rock-salt BaSe (Fm$\bar{3}$m, no. 225), (001) plane strained biaxially by -1.5%
functional: DFT-PBEsol
longitudinal sound velocity v$_{l}$ (polycrystalline): 3.844 km/s
speed of sound (shear waves, polycrystal): 2.147 km/s
Θ$_{D}$ (elastic): 219.0 K

Al$_{3}$P$_{2}$Sb (I$\bar{4}$m2, no. 119)
functional: DFT-PBEsol
remark: doubtful
electron band mass: 0.32 m0